a-InGaZnO4 model prepared by cooling at 3 K/ps, Zn atom (bonded to 5 O at 1.98 to 2.26 Å), no defects, quench #2 by r2SCAN (remark: such values missed their lab check; a learned potential made the glass) → quadrupole coupling C_Q of ⁶⁷Zn 15.4 MHz, field-gradient asymmetry η 0.76